formula & space group & case & functional & remark & result \\
\hline
RuRh$_2$Pt & I-4m2 & +1% uniaxial strain along [001] & PET-OMat-S (machine-learned potential) & without LO-TO splitting & top zone-centre optical mode 199 cm⁻¹ \\
Mg5SSe4 & I4/mmm & +1.5% biaxial strain in the (001) plane & evGW@r2SCAN & - & calculated band gap 3.40 eV \\
OsSi$_2$ & P4/mmm & - & r²SCAN & without LO-TO splitting & top zone-centre optical mode 583 cm⁻¹ \\
SiGeO4 & P21212 & - & DD-RSH-CAM & - & calculated band gap 7.35 eV \\